Calculated properties

Crystal  Space group  Case  Theory  Remark  Result
β-Si₃N₄(0001) with 6.0 Si-H and 6.0 NH per nm²  -  etch step (*N)2(*NH)SiH + HF(g) + H2O(g) → (*N)(*NH)SiHF + *NH + H2O(g) (HF breaking the Si-N back bond (to *N), with H2O as the proton's relay), 1.50 nm² cell  RPBE//r2SCAN+rVV10  not checked against measurements; a better way to the gas may need less  desorption energy of the gas-phase product 0.07 eV
Ru(0001), with a quarter layer of O in hcp hollows (2×2)  -  band of the antisymmetric C-H stretch of CH3 bonded to C (the higher in wavenumber of 2 such; one mode per cell) at the reacting site after the step ZnEt2 → ZnEt* + Et*, 1.0 nm² cell  PBEsol  not checked against measurements; the product may have lower forms  integrated IR absorption intensity per cell, polarised along the surface normal 0.0 km/mol
Ga DB (N_3 back-bonds) with added H near the Al₂SiO₅/GaN(0001) interface  -  0.8 Å into the GaN from interface 1, the Ga face, (0001), of GaN against Al2SiO5  HISS  one site in one model; a lower structure may be missing; not checked against measurements  passivation energy referenced to molecular H₂ (negative = exothermic, E_F at mid-gap of GaN) 0.40 eV
amorphous In₂O₃  -  In atom (bonded to 6 O at 2.06 to 2.44 Å) (the lower in coupling of 2 such), defect-free, quenched sample 6  r2SCAN with semicore states  such values missed their lab check, which had only other elements; a learned potential made the glass  ¹¹⁵In C_Q -234 MHz
otherwise H-covered Si(001)-2×1  -  band of the rock of GeH2 bonded to two Ge (mixed with the motion of the slab's own bonds; rock of GeH3 bonded to Ge; one mode per cell) at the reacting site after the step Ge2H6(g) → Ge2H5* + H* (at the two atoms of one dimer (bare Si and bare Ge)), 2.4 nm² cell  r2SCAN+rVV10  the product may have lower forms; less sure, as it couples to atoms that were held  harmonic vibrational wavenumber ν̃ 311 cm-1; harmonic band position after H → D exchange 227 cm-1
β-Ga₂O₃ (C2/m) with 8.33% Re occupancy of the Ga sublattice (N_Re = 3.2×10²¹ cm⁻³)  -  periodic array of neutral dopants, site beside 6 O, at the undoped r2SCAN lattice  r²SCAN  the same calculation in HSE06 missed its lab check; dopant states pin the Fermi level, so the carrier count is an estimate  Δm*_opt/m*_opt due to SOC (rigid-band undoped host, same electron count) 0.0 %
uncovered (0001) face of cobalt  -  N atom (bonded to N and C, and to 2 Co of the surface) of intact adsorbed benzotriazole, coverage 1.19 per nm²  r2SCAN+rVV10  -  N-N bond distance 1.36 Å; length of the N–C bond 1.38 Å; shortest adsorbate–surface N–Co distance 2.08 Å; d_max(N–Co) to the surface 2.34 Å; z − z(top heavy atom of the adsorbate-free surface) 1.8 Å
amorphous SiO2 with 4.1 F per nm²  -  C atom (bonded to 3 H and C) of intact adsorbed BuPO3H2, coverage 0.69 per nm²  PBEsol ΔSCF on r2SCAN+rVV10 geometries  not checked against measurements; one small patch, and a learned potential made the glass; the surface is metastable, as it has a lower form  core-level C 1s binding-energy shift (relative to C bonded to 3 H and C in gaseous BuPO3H2) -0.07 eV
bare hexagonal La2O3(0001)  -  Cl atom (in Cl3Si; bonded to Si, and to La of the surface; one of 3 alike) of reacted SiCl4 (split into Cl3Si (on La and O) and Cl (on La)), coverage 0.83 per nm²  r2SCAN on r2SCAN+rVV10 geometries  other products may be lower  initial-state Bader charge of Cl (no core hole) -0.75 e
coherent, periodic multilayer of rock-salt-type MgO and ZnO with layers parallel to (001)  -  3 and 1 cation planes in turn, stress-free, space group P4/mmm, pseudocubic axes a ≤ b  r2SCAN+rVV10  this method missed its lab check  soft TO mode frequency for E ∥ a 362 cm-1; b-axis soft-mode frequency 362 cm-1; wavenumber of the soft transverse optical phonon polarised along c 242 cm-1; a-axis soft-mode contribution normalized to the a-axis ionic dielectric constant 0.71; soft-mode share of the b-axis lattice permittivity 0.71; relative contribution of the soft mode to the lattice dielectric constant along c 0.20
cubic diamond (carbon)  -  B-vacancy complex, net spin 2 μB at charge -1 and 1 μB at charge -2  HSE06 + one-dimensional multiphonon theory  the pair isn't bound at some charges; from an extrapolated curve; other routes probably dominate; such values missed their lab check badly, and real capture can be far faster  direct MPE electron capture cross section at 300 K (initial charge -1) 2.2e-24 cm²; direct MPE electron capture cross section at 450 K (initial charge -1) 1.9e-23 cm²; C_n (300 K, direct multiphonon capture, defect charge q = -1 before capture) 3.8e-17 cm³/s; apparent activation energy for thermally activated electron capture, from σ_n(T) near 300 K, capture at charge -1 0.12 eV
reactant-side complex (gas-phase ligand exchange, MoO(CH₃)₃Cl + Al(CH₃)₃ → MoO(CH₃)₄ + Al(CH₃)₂Cl)  -  singlet  ωB97X-D3(BJ)  -  length of the Mo–Cl bond that is cleaved in the reaction 2.24 Å; Mayer bond order (MBO) of the Mo–Cl bond cleaved during the reaction 1.05; length of the Al–C bond that is cleaved in the reaction 1.98 Å; Mayer bond order (MBO) of the Al–C bond cleaved during the reaction 1.02; distance between the Mo and C atoms that become bonded in the reaction 3.79 Å; Mayer bond order of the new Mo–C bond made by the reaction 0.00
amorphous In-Ga-Zn oxide (In:Ga:Zn = 3:2:1)  -  Ga atom (neighbours O at 1.87, 1.87 and 1.95 Å; H at 1.61 and 2.00 Å; nearest metal Zn at 3.17 Å; 1.61 Å from the defect) at an O vacancy holding two H (charge 0; as two H on metals; the missing O was bonded to 1 In, 1 Ga and 1 Zn; nearest metals Ga at 1.8 Å, Zn at 1.9 Å, In at 2.2 Å, Ga at 3.2 Å and Ga at 3.5 Å)  LAK on r2SCAN geometries  such values missed their lab check; a learned potential made the glass  C_Q(⁷¹Ga) -17.6 MHz; EFG asymmetry parameter η 0.32
hafnium zirconate  Pc  C-for-O substitution complexed with a Si-for-Hf substitution, polar orthorhombic phase, Hf and Zr in alternate (001) planes, charge -2, at a 4-fold site of O, C1 symmetry  PBEsol at r2SCAN's lattice  the structure may be metastable in r2SCAN  mean separation of the defect's silicon atom from 3 neighbouring oxygen atoms 1.706 Å; C–Si bond length at the defect 1.824 Å
bare β-Ga2O3(010)  -  reaction Ga* + 3 HCl(g) + 2 N2H4(g) → Ga vacancy holding 3 H + GaCl3(N2H4)2(g) at a top Ga atom (originally bonded to 3 O), 1.37 nm² cell  RPBE//r2SCAN+rVV10  not checked against measurements; the surface is metastable, as it has a lower form  overall reaction energy per removed atom -5.45 eV
titanium trialuminide  I4/mmm  migration of the I interstitial, at rest I takes a site of Al and pushes that atom out  r²SCAN  not checked against measurements; the lowest interstitial has a host atom off its site, which may take a high barrier to reach; a lower, broken-up form of the interstitial isn't counted; the small cell strains the saddle, raising its energy; a lower path may have been missed; reaching this path from the most stable site may cost more  activation barrier for 3D migration neglecting zero-point vibrational energy 2.39 eV; zero-point-corrected energy barrier to three-dimensional migration 2.39 eV
reaction Ir(C2H4)2(Cp)* → Ir(cyclo[CCHCHCHCH])(C2H4)2* + H* on Ir(211) precovered with 5.5 H per nm²  -  1.82 nm² cell  RPBE//rev-vdW-DF2  an adsorbate's ring lies on the surface, and has nearly left its metal; the barrier may be far too high, as the path may not begin at the reactant's lowest pose  transition-state energy relative to the adsorbed reactant 1.23 eV
rutile tin(IV) oxide  -  Al-for-Sn substitution complexed with a Ga-for-Sn substitution, charge -1, spin 1/2, about Cs symmetry, nucleus: Sn with 6 O at 2.04 to 2.19 Å, 2.19 Å from the atom with the most spin  PBEsol on HSE06 geometries  the isotropic part lacks core polarization  isotropic ¹¹⁹Sn hyperfine coupling constant A_iso 188 MHz; anisotropic ¹¹⁹Sn hyperfine coupling constant b (A∥ = a + 2b) 5.92 MHz
[WO₂(C₃H₄O₃)(OH)(H₂O)]- in aqueous media  -  distorted octahedral, singlet, ligand bound by 1 alcohol O and 1 carboxyl O; ligand, in any protonation state: L-lactate  ωB97M-V/SMD//B3LYP-D4 with no outer waters  -  IAO-derived charge on the tungsten atom 2.04 e; intrinsic atomic orbital charge on the L-lactate ligand -1.17 e; mean IAO charge per oxido ligand -0.77 e; partial charge on the hydroxide ligand from intrinsic atomic orbital analysis -0.45 e; intrinsic atomic orbital (IAO) charge of the aqua ligand 0.12 e; IAO charge on the most positive H 0.431 e
a-In–Ga–Zn–O with cation ratio In:Ga:Zn = 5:1:6  -  In atom (bonded to 5 O and 1 H; to 6 O without the defect; 2.01 Å from the defect) at an O vacancy holding one H (charge +1; as H on metal; the missing O was bonded to 3 In; nearest metals In at 2.1 Å, In at 2.3 Å, In at 2.5 Å, Zn at 3.4 Å and In at 3.5 Å)  r²SCAN  not checked against measurements; a learned potential made the glass; without the cell's charged background, about 0.2 eV higher per unit of positive charge; with the core hole its sign may differ  initial-state In 1s core-level shift (CLS) from the mean In binding energy in the defect-free film 0.16 eV; initial-state In 1s core-level binding energy shift relative to the same atom in the defect-free structure 0.72 eV
aqueous conversion of [TeO(C2O4)(OH)4]²⁻ (octahedral, singlet, ligand bound by 1 carboxyl O) to [TeO2(C2O4)(OH)2]²⁻ (octahedral, singlet, ligand bound by 2 carboxyl O)  -  balanced by liquid water; ligand, in any protonation state: oxalate  ωB97M-V/SMD//B3LYP-D4 with no outer waters  not checked against measurements  ΔG°(25 °C) 2.4 kJ mol⁻¹
gaseous CoCp(vtms)⁺  -  quartet, cation of: (cyclopentadienyl)(vinyltrimethylsilane)cobalt  PBE0-D3(BJ)//ωB97X-D3(BJ)  a ground state's spin is unsure  relative electronic energy of the doublet state (quartet = 0) 0.02 eV
GaF₃(011̄2) with a single GaF₃ unit added  -  ligand transfer F* + AlCl(CH3)2 → CH3* + AlFCl(CH3), which hands CH3 to the added Ga atom (originally bonded to 6 F), 2.01 nm² cell  transition-state theory on r2SCAN+rVV10  this method missed its lab check on barriers; a higher saddle may lie on the way; a lower path may exist; the barrier may be largely the molecule's release from another site  log10 of the first-order rate constant in s⁻¹ for reaction of the adsorbed reactant at 150 °C -8.0; log10 of the first-order rate constant in s⁻¹ for reaction of the adsorbed reactant at 250 °C -4.1; log10 of the first-order rate constant in s⁻¹ for reaction of the adsorbed reactant at 350 °C -1.4
the reaction Si3H8* → SiH3SiH2* + SiH3* on Si-terminated NbSi2(10-12) precovered with 3.9 N(CH3)2 per nm²  -  1.53 nm² cell  rev-vdW-DF2  this method missed its lab check on clean surfaces' barriers; the surface itself rearranges; the layer rearranges into a higher form than its reference, and a lower one may exist; only an estimate, as no saddle converged; it binds differently on the clean surface; the clean surface's value is doubtful  transition-state destabilization relative to the clean surface, both energies referenced to the gas (positive = less stable) 1.75 eV
hexagonal gallium mononitride  -  Fe-for-Ga substitution complexed with a Si-for-Ga substitution, charge +1, spin 5/2, about C1 symmetry, nucleus: Fe with 4 N at 1.95 to 2.03 Å, part of the defect and with the most spin  PBEsol on HSE06 geometries  transition-metal guests' couplings missed their lab check; the orbital term is left out, and may be large  A_iso(⁵⁷Fe) -11.0 MHz; ⁵⁷Fe dipolar hyperfine parameter A_dip (A∥ = A_iso + 2A_dip) -0.13 MHz
Co replacing Si at the (101) twin boundary of C54-type TiSi₂  -  1.24 solute atoms per nm², with a the shortest axis and c the longest  PBEsol  the functionals differ on the solute's moment  Co dopant magnetic moment 0.60 Bohr magnetons
AlP (F-43m) with Ge on 1.56% of the Al sites (3.8×10²⁰ cm⁻³)  -  periodic array of neutral dopants, at the undoped r2SCAN lattice, no spin-orbit coupling  TASK on r2SCAN geometries  not checked against measurements; dopant states pin the Fermi level, so the carrier count is an estimate  band velocity relative to the undoped band's (corrected for the array's band folding, conduction band, at the level that 0.5 electrons per dopant would reach) 0.95; spectral weight kept by the unfolded band (conduction band, at the level that 0.5 electrons per dopant would reach) 82 %; share of the band on Ge (conduction band, at the level that 0.5 electrons per dopant would reach) 10 %; share of the band on the replaced atom before doping (conduction band, at the level that 0.5 electrons per dopant would reach) 0.7 %
bond scission of adsorbed Ni(CO)₄ that gives Ni(CO)₃* and CO* on the Al-terminated (101̄1) surface of Ni₂Al₃  -  -  harmonic transition-state theory on optB88-vdW//rev-vdW-DF2  the same calculation in rev-vdW-DF2 missed its lab check on barriers; a bond is so stretched that an adsorbate may be little more than its pieces  log₁₀(k_−1/s⁻¹), reverse step, per site with θ = 1 for each reacting adsorbate, T = 300 °C 4.4
platinum dialuminide  Fm3̄m  O at an interstitial site, having pushed one Pt off its site  PBEsol  not checked against measurements; a lower pair with a displaced host atom isn't counted  formation energy relative to the most stable O site in the extreme Pt-rich limit, where a native defect has zero formation energy 0.00 eV; formation energy relative to the most stable O site in the extreme Al-rich limit, where a native defect has zero formation energy 0.84 eV; formation energy relative to the most stable O site, at the midpoint of the chemical potential range 0.24 eV
elemental tantalum  P4₂/mnm  H at an interstitial site, another low site, H next to 4 Ta, 1.87 Å from the nearest ideal Ta site  r²SCAN  not checked against measurements  ZPE-uncorrected site energy measured from the r2SCAN-preferred hydrogen site (4-fold coordinated by tantalum) 0.13 eV
wurtzite zinc monoxide  -  N-for-O substitution complexed with a S-for-O substitution, charge +2, spin 1/2, about C1 symmetry, nucleus: Zn with 3 O at 1.91 to 1.95 Å and 1 S at 2.38 Å, 3.3 Å from the atom with the most spin  HSE06  the isotropic part lacks core polarization  isotropic hyperfine coupling constant of ⁶⁷Zn -5.58 MHz; axial component (A∥ − A_iso)/2 of the ⁶⁷Zn hyperfine tensor 2.61 MHz
hydrogen interstitial (H_i) in a-In-Ga-Zn-O with In:Ga:Zn = 3:1:1  -  168-atom sample no. 3, Fermi level at the conduction band minimum, against ½H2  HSE06  a learned potential made the glass; the activation energy is too high, to judge by measurements; corrected for the glass's own relaxation  E_f + E_m (lowest formation energy, long-range migration barrier), q = +1 0.00 eV